Crystal; Space group; System; Functional; Remark; Result
reaction BFI2(g) → BFI(g) + I(g); -; -; CCSD(T)//ωB97X-D3(BJ); not checked against measurements; D_0 3.32 eV
coincidence interface of Cu(111) with Mo(110); -; matched at 10:8 surface cells, rotated by 5.3°, Mo strained by 0.3% and -1.7%; DFT (r2SCAN); an idealized interface; "lowest formation energy of an interfacial Cu vacancy (against bulk Cu) 0.99 eV; lowest formation energy of an interfacial Cu interstitial (against bulk Cu) 2.62 eV"
an isolated pair of neutral He and As atoms; -; lowest electronic state found, relative to the separate atoms; scalar-relativistic ωB97M-V; not checked against measurements; "interaction potential at an internuclear distance of 0.7 Å 56.83 eV; interaction potential at an internuclear distance of 0.8 Å 34.39 eV; interaction potential at an internuclear distance of 0.9 Å 21.19 eV; interaction potential at an internuclear distance of 1 Å 13.39 eV; interaction potential at an internuclear distance of 1.1 Å 8.759 eV; interaction potential at an internuclear distance of 1.2 Å 5.983 eV"
free pair of neutral molybdenum and tellurium atoms; -; lowest electronic state found; scalar-relativistic r²SCAN; -; "HOMO eigenvalue at an interatomic distance of 1.4 Å -4.06 eV; HOMO eigenvalue at an interatomic distance of 1.5 Å -4.24 eV; HOMO eigenvalue at an interatomic distance of 1.6 Å -4.55 eV; HOMO eigenvalue at an interatomic distance of 1.8 Å -3.73 eV; HOMO eigenvalue at an interatomic distance of 2 Å -3.92 eV; HOMO eigenvalue at an interatomic distance of 2.2 Å -4.18 eV"
C; Fd-3m; Cu on C's site, charge 0, spin 3/2, about Td symmetry, nucleus: C with 3 C at 1.50 Å and 1 Cu at 1.79 Å, 1.79 Å from the atom with the most spin, mean of 4 alike; DD-PBE0 on HSE06 geometries; -; "¹³C Fermi contact term a 20.7 MHz; dipolar ¹³C hyperfine coupling constant T (A∥ = a_iso + 2T) 15.2 MHz; integrated spin magnetization in the atom's Voronoi volume 0.370 electrons"
β-Si3N4; P63/m; As on N's site, on the N site with 3 Si neighbours at a mean 1.73 Å, net spin 1 μB at charge +1 and 0 μB at charge 0, in a metastable form at charge 0; DFT (r2SCAN); "one charge is never the lowest (negative U); such values missed their lab check"; "ΔE_rel at q = +1, initial geometry q = 0 0.72 eV; Huang–Rhys factor for lattice relaxation after the charge-state change 0 → +1, evaluated in charge state +1 9.7; energy of the effective phonon mode at charge +1, 1D configuration coordinate for the +1/0 transition 64 meV; ΔE_rel at q = 0, initial geometry q = +1 0.78 eV; Huang–Rhys factor for lattice relaxation after the charge-state change +1 → 0, evaluated in charge state 0 10; energy of the effective phonon mode at charge 0, 1D configuration coordinate for the +1/0 transition 67 meV"
CrB-type CaSi; Cmcm; (101) top surface, current in that plane and perpendicular to [10-1], single crystal with fully diffuse surfaces; r²SCAN + a Boltzmann size-effect model; "not checked against measurements; its bulk resistivity comes from a calculation that missed its lab check"; "square-wire resistivity at 295 K and 5 nm linewidth 183 uOhm cm; square-wire resistivity at 295 K and 10 nm linewidth 125 uOhm cm; square-wire resistivity at 295 K and 20 nm linewidth 94.4 uOhm cm"
amorphous In-Ga-Zn-O (In:Ga:Zn = 1:3:2); -; "In atom (neighbours O at 2.06, 2.07, 2.14, 2.16 and 2.34 Å; nearest metal In at 3.34 Å; 3.65 Å from the defect) at an O vacancy holding one H (charge 0; as H on metal; the missing O was bonded to 2 Ga and 1 Zn; nearest metals Ga at 1.7 Å, Zn at 1.9 Å, Ga at 1.9 Å, Ga at 2.9 Å and Zn at 3.5 Å)"; HSE06 on r²SCAN geometries; "a learned potential made the glass; this form is never the stable one in HSE06"; "site-projected s spin magnetisation (PAW sphere) 0.001 electrons; p contribution to the atom's net spin in its projector augmented-wave (PAW) sphere 0.001 electrons; d-orbital spin population in the atom's PAW sphere 0.000 electrons"
clean W(110); -; "reaction WCl5 → WCl4* + Cl* at a full inhibitor layer of bis(dimethylamino)dimethylsilane (bound by SiMe2(NMe2)2 → SiC4H12N* + C2H6N*; 1.3 per nm²), 1.48 nm² cell, gas at 10 Pa"; transition-state theory on optB88-vdW//r²SCAN+rVV10; "not checked against measurements; from a constrained structure, not a true saddle; the rate leaves out the wait in a deeper state, so may be far too fast; the top may be a constrained point on the way into the layer; with estimated vibrations"; "lg(k_rev/s⁻¹), T = 400 °C -3.4; log10 of the reaction probability per impingement at T = 400 °C 0.0"
HCO adsorbed on Si/Ti-terminated C54-TiSi2(131) (axes a < b < c); -; -; rev-vdW-DF2; this method missed its lab check; E_f [CH4(g)/H2O(g)/H2(g) reference] 0.39 eV
the gas-phase reaction TeH(OtBu) → TeH + OtBu; -; -; PBE0-D3(BJ); "not checked against measurements; spin-orbit coupling is treated only roughly"; "bond dissociation enthalpy (BDE) at 298 K 195.5 kJ mol⁻¹; molar reaction entropy Δ_rS_m at 298 K and 1 bar 150 J/(mol K)"
zinc-blende GeSi; F-43m; Mn on Ge's site; DFT (r2SCAN); -; "μ_Mn in the PAW sphere at defect charge state q = -1 3.60 μB; μ_Mn in the PAW sphere at defect charge state q = -2 3.79 μB"
periodic (100) heterostructure of rutile-structured TiO2 and SnO2; -; 3 and 3 cation planes in turn, stress-free, space group P2; r²SCAN+rVV10; not checked against measurements; "avg. bond distance for Ti 1.954 Å; min. Ti bond length 1.872 Å; Ti-site ECoN 5.5; maximum deviation of titanium from its ideal crystallographic position 0.19 Å; avg. bond distance for Sn 2.046 Å; min. Sn bond length 2.034 Å"
AlCpCl2 adsorbed on Al/Ni-terminated NiAl(110); -; -; detailed balance with unit sticking on optB88-vdW//rev-vdW-DF2; the same calculation in rev-vdW-DF2 missed its lab check on binding energies; "log10(k_d/s⁻¹) for desorption at 200 °C -1.2; log10(k_d/s⁻¹) for desorption at 300 °C 2.0; log10(k_d/s⁻¹) for desorption at 400 °C 4.2"
reactant adduct in the vapor-phase ligand-exchange step MoO2Br2 + AlH3 → MoH(O)2Br + AlH2Br; -; singlet; ωB97X-D3(BJ); -; "aluminum–bromine distance for the bond that the reaction forms 3.93 Å; bond order (Mayer) of the Al–Br bond formed on going from reactants to products 0.00"
p(2×2) asymmetric-dimer reconstruction of bare Si(100); -; etch step CH3F(g) → CH3 (on 1 Si) + F (on 1 Si) (CH3F breaking its C-F bond), 1.18 nm² cell; r²SCAN+rVV10; not checked against measurements; "activation energy E_a, referenced to the adsorbed state 0.14 eV; TS energy relative to separated reactants -0.36 eV; energy barrier for the back reaction 3.45 eV; overall activation energy, taken as the largest climb from any state to a later one 0.14 eV"
gaseous HfEtCl2⁻; -; singlet, anion of: dichloro(ethyl)hafnium; ωB97X-D3(BJ); -; "central atom–ligand distance d(Hf–C) 2.216 Å; central atom–ligand distance d(Hf–Cl) 2.399 Å; narrowest C–Hf–Cl angle 105 deg; largest ∠C–Hf–Cl 115 deg; bond angle ∠(Cl–Hf–Cl) 140 deg"
hydroxylated (-111) surface of monoclinic ZrO2, with 4.5 bridging OH groups per nm²; -; "reaction O-H* + Hf(NMe2)4 → O-Hf(NMe2)3* + HNMe2 (Hf(NMe2)4 = tetrakis(dimethylamido)hafnium) at a full inhibitor layer of aniline (bound by aniline + OH* → C6H6N* + H2O; 2.3 per nm²), 1.33 nm² cell, gas at 10 Pa"; transition-state theory on optB88-vdW//r²SCAN+rVV10; "not checked against measurements; from a constrained structure, not a true saddle; the top may be a constrained point on the way into the layer; with estimated vibrations"; "log10(r_net / s⁻¹) per site at 150 °C, competing reactions neglected 4.1; log10(r_net / s⁻¹) per site at 250 °C, competing reactions neglected 3.9; log10(r_net / s⁻¹) per site at 350 °C, competing reactions neglected 3.1"
the reaction CHC* + O* → C2* + OH* on Ru(0001); -; -; r²SCAN+rVV10//rev-vdW-DF2; not checked against measurements; reaction energy E_rxn, non-interacting separate adsorbates 1.23 eV
InGaZnO4 with an amorphous structure; -; "Zn atom (with a share of the trapped electrons; neighbours O at 1.99, 1.99 and 2.17 Å; nearest metal Ga at 2.43 Å; 4.09 Å from the defect) at interstitial H (charge -1; as a hydroxyl; nearest metals In at 2.5 Å, Ga at 2.6 Å, Ga at 2.7 Å, In at 2.8 Å and Ga at 2.9 Å)"; LAK on r²SCAN geometries; "such values missed their lab check; a learned potential made the glass; metals trap two of the electrons, and in HSE06 such forms are almost never as stable as charge +1"; "nuclear quadrupole coupling constant C_Q of ⁶⁷Zn 27.3 MHz; η_Q 0.65"
surface reaction CH2CCHC(CH2)O* + O* ⟶ CH2C(O)CHCCH* + OH* on the Mo(110) slab; -; -; harmonic transition-state theory on rev-vdW-DF2; this method missed its lab check on barriers; log₁₀(k_−1/s⁻¹), reverse step, per site with θ = 1 for each reacting adsorbate, T = 300 °C 6.7
lone aluminum adatom on suspended monolayer 1H-MoSe2 with one oxygen dopant replacing an Se atom of the upper face; -; where it lands from above, in a periodic sheet of 81 atoms; r²SCAN+rVV10; -; "HOMO energy referenced to vacuum at the atom-bearing face -4.16 eV; ε_LUMO relative to E_vac on the atom's side -4.04 eV"
adsorbate-free (111) surface of CoSi2 with Si/Co/Si as its top three atomic layers; -; "surface Si atom (bonded to 3 Co and 2 Si, and to C of the adsorbate; level with the adsorbate-free surface's top heavy atom; one of 2 alike) beside intact adsorbed thiophene, coverage 0.91 per nm²"; r²SCAN+rVV10; -; "length of the shortest silicon–cobalt bond 2.26 Å; longest Si–Co bond length 2.36 Å; d_min(Si–Si) 2.55 Å; maximum Si–Si bond length 2.56 Å; bond length between surface Si and adsorbate C 1.97 Å"
gas-phase negative ion formation via e⁻ + CoHCl → CoCl⁻ + H; -; -; r²SCAN-D4//ωB97X-D3(BJ); not checked against measurements; thermochemical onset at 0 K 1.05 eV